DFT results

orthorhombic Mg₂MnO₄ (Cmmm) by r2SCAN+U → magnetization M 0.00 Bohr magnetons per atom